Compound & Space group & Functional & Result \\
\hline
Mg2ZrPd & F-43m & DFT-r2SCAN & reflectance (450 nm) 47 %; reflectance (550 nm) 58 %; reflectance (633 nm) 57 %; reflectance (650 nm) 55 % \\
Sr2Zn3Ga & Cm & DFT-r2SCAN & elastic constant (C46) 4.9 GPa \\
Ca2Mg3Au2Ga & Cm & DFT-r2SCAN & resistivity times mean free path along worst axis 26.1 ×10⁻¹⁶ Ω m² \\
Ca2LaRuO6 & P-1 & DFT-HSE06 & theoretical least direct gap 2.64 eV \\